DFT results

With DFT (PBEsol), we obtain for a B-on-Si substitution adjacent to a vacancy on the Si sublattice in nickel disilicide in #225 (in the lowest-energy configuration along its migration path) (remark: not checked against measurements) a relaxation volume of -20.8 Å³.

With r2SCAN meta-GGA, we obtain for Al on C's site in 4H-SiC in P63mc (in its lowest form at each charge) (remark: the same atoms are lower as another defect; not checked against measurements) a relaxation volume in charge state -1 with the Fermi level at the valence band maximum of 20.1 Å³, a relaxation volume at charge -1, Fermi level at the bottom of the conduction band of 19.7 Å³, a ∂E^f/∂ε_biax, (001) plane, tensile ε > 0, q = -1, EF = VBM of -473 meV/% and a strain derivative of the defect formation energy under uniaxial tension along [100], charge state -1, Fermi level at the VBM of -189 meV/%.